Calculated properties

Within r²SCAN on r²SCAN+rVV10 geometries, a surface N atom (bonded to H and 2 Si, and to Si of the adsorbate; 1.0 Å below the adsorbate-free surface's top heavy atom) beside intact adsorbed SiH2I2 on amorphous Si3N4 slab terminated by NH2 (4.3 nm⁻²) and NH (4.3 nm⁻²) (adsorption density 0.86 nm⁻²) (remark: one small patch, and a learned potential made the glass; the surface is metastable, as it has a lower form; partly dissociated, with a bond stretched by over 18%) is found to have an initial-state Bader charge of N (no core hole) of -2.04 e and a Bader charge on core-ionised N, counting the hole's positive charge of -1.64 e.